Calculated properties

SrRhBi2 (space group Cmcm, No. 63) was studied in r2SCAN+rVV10, where its average partial charge on strontium by Bader partitioning equals 1.42 e, its average partial charge on rhodium by Bader partitioning equals -0.81 e and its average partial charge on bismuth by Bader partitioning equals -0.30 e.
Within r2SCAN shifted to the HSE06 gap, DyCu(TeO3)2Cl (space group P21/c) is found to have a static refractive index n(0) of 1.92, a high-frequency dielectric constant of 3.68, an index of refraction at 589 nm of 1.96, a birefringence in the long-wavelength limit of 0.162, a Δn at 589 nm of 0.181 and an Abbe's number of 32.
CsRb2PaS4 (space group C2/m, No. 12) was studied in r2SCAN+rVV10, where its m_e* equals 7.40 m_e.
Cs8Br4Cl3 (space group C2/m, No. 12) was studied in r2SCAN+rVV10, where its average partial charge on cesium by Bader partitioning equals 0.79 e, its average partial charge on bromine by Bader partitioning equals -0.84 e and its average partial charge on chlorine by Bader partitioning equals -0.87 e.